Simulation summary

r2SCAN+rVV10 gives the etch step *TaOCl + *Cl → TaOCl2(g) (the Ta is an adatom, and takes Cl from the terrace) on Ta(110) with a terrace Cl coverage of 3.3 nm⁻² (periodic surface cell, 1.23 nm² in area) a Bader charge of the reacting Cl atom at the transition state of -0.71 e.